1. Cr at the coincidence interface of Mo(001) with TiN(001), most stable site, one solute atom per 0.79 nm², matched at 8:9 surface cells, rotated by 45°, TiN strained by -0.7% and -0.7%: r2SCAN (remark: an idealized interface, with no sites tried inside the TiN) d_min(Cr-Ti) at the Cr solute 2.49 Å, d_min(Cr-Mo) at the Cr solute 2.55 Å, Bader charge of the Cr solute -0.09 e, Hirshfeld magnetic moment of the Cr solute 1.82 μ_B, site volume of the Cr solute from Voronoi tessellation 14.5 Å³